crystal & case & method & remark & result \\
\hline
reaction Ru(EtCp)(dmpd)* → Ru(CH3C(CH2)CHC(CH2)CH2)(EtCp)* + H* on Ru(10-15) precovered with 1.2 (EtCp) per nm² & 1.69 nm² cell, dmpd: 2,4-dimethylpentadienyl & rev-vdW-DF2 & - & C-H bond length in the transition state (breaking bond) 1.56 Å; magnitude of the TS imaginary frequency with the slab atoms held fixed 584 1/cm; q_ads(TS), net Bader charge -0.48 e; ΔZPE‡ (forward) -0.16 eV \\
CHCHCHCHCC(ads) → CCHCHCHCC(ads) + H(ads) on the Rh(100) surface & - & rev-vdW-DF2 & - & C-H bond length in the transition state (breaking bond) 1.54 Å; magnitude of the TS imaginary frequency with the slab atoms held fixed 745 1/cm; q_ads(TS), net Bader charge -0.88 e; ΔZPE‡ (forward) -0.19 eV \\
reaction Ir(MeCp)(cod)* + O* → Ir(cyclo[CCH2CH2CHCHCH2CH2CH])(MeCp)* + OH* on Ir(100) & cod: 1,5-cyclooctadiene & rev-vdW-DF2 & a lower path, on which other bonds change too, may exist & C-H bond length in the transition state (breaking bond) 1.42 Å; r(H···O) of the newly forming bond in the transition structure 1.31 Å; magnitude of the TS imaginary frequency with the slab atoms held fixed 1380 1/cm; q_ads(TS), net Bader charge -0.28 e; ΔZPE‡ (forward) -0.16 eV \\
reaction Co(acac)2* → Co(CH3C(O)CHC(CH2)O)(acac)* + H* on Si-terminated CoSi2(111) precovered with 2.7 acac per nm² & 1.49 nm² cell, acac: acetylacetonate & rev-vdW-DF2 & the barrier may be far too high, as the path may not begin at the reactant's lowest pose; the surface itself rearranges; the layer rearranges into a higher form than its reference, and a lower one may exist; the search may have missed a lower arrangement of the layer & C-H bond length in the transition state (breaking bond) 1.69 Å; magnitude of the TS imaginary frequency with the slab atoms held fixed 1009 1/cm; q_ads(TS), net Bader charge -0.54 e; ΔZPE‡ (forward) -0.20 eV \\